Computed values

## Al4PAs3 (Pmm2), +2.25% biaxial strain in the (001) plane, other dimensions held
RPBE results
hole mass (harmonic mean over directions): 0.235 m_e
energy relative to the unstrained cell: 10.69 meV/atom
mean in-plane stress, positive in tension: 3.147 GPa

## cubic perovskite MgZrO3
PBE0@PBE results
computed band gap: 2.84 eV